Simulation summary

Calculations on RbYPuBr6 in P-31c with r2SCAN+rVV10 yield a net spin moment of 0.7 Bohr magnetons per atom.

With r²SCAN, we obtain for Sc6MgFe2 in Immm a net spin moment of 0.2 Bohr magnetons per atom.